Measurements on BN (F-43m) find a formation enthalpy of -266.8 kJ/mol (cubic (c-BN), 298 K, fluorine combustion calorimetry). At the DFT-r2SCAN level, zinc-blende BN shows a ΔH_f of -1.30 eV per atom.

At the DFT-r2SCAN level, MoMnP in Pnma shows a ΔH_f of -0.50 eV per atom.

At the r2SCAN+U level, Fe8Zn3CuO16 in C2 shows a ΔH_f of -1.63 eV per atom.

At the DFT-r2SCAN level, Ca2Ba2Sb2O in I4/mmm shows a ΔH_f of -1.90 eV per atom.

According to r2SCAN+rVV10, Na2RhH2 in I4/mmm has a ΔH_f of -0.12 eV per atom.

At the DFT-r2SCAN level, Sn3Ga2Sr in Pmn2_1 shows a ΔH_f of -0.36 eV per atom.

At the r2SCAN+rVV10 level, SiP2N4S in Cc shows a ΔH_f of -0.51 eV per atom.

According to DFT-HSE06, IrLaO3 in Pnma has a ΔH_f of -2.13 eV per atom.

According to r2SCAN+rVV10, ZnKSb in P6_3/mmc has a ΔH_f of -0.50 eV per atom.

At the DFT-r2SCAN level, Zr3Hf4N in P6_322 shows a ΔH_f of -0.52 eV per atom.

According to r2SCAN+U, Cu2AlCrO4 in P-3m1 has a ΔH_f of -2.06 eV per atom.

At the r2SCAN+rVV10 level, TaCO4 in C2/m shows a ΔH_f of -2.21 eV per atom.